Compound; Space group; Case; Theory; Work function [eV]
VMo; P4/nmm; (100) slab, 12.2 Å thick film; r²SCAN; 3.92
MgB2; -; slab model of the (10-11) surface, approximately 11 Å thick; r²SCAN; 3.50
Nb2WMo4; Fmm2; (100) slab, 4.7 Å thick film; HISS; 3.76
CoNiAs; F-43m; (110) surface, 9.5 Å film; vdW-DF3-opt1; 4.95
LaPdGaAl2; Imm2; (010) slab, 8.7 Å thick film; optB88-vdW; 4.00
Hf5Te4; I4/m; (110) slab, 7.5 Å thick film; PBEsol; 3.57
Pt5Ag; P4/mmm; (110) slab, 3.9 Å thick film; PBEsol; 5.65
ZrAu2; I4/mmm; (100) surface, 7.1 Å film; BEEF-vdW; 4.28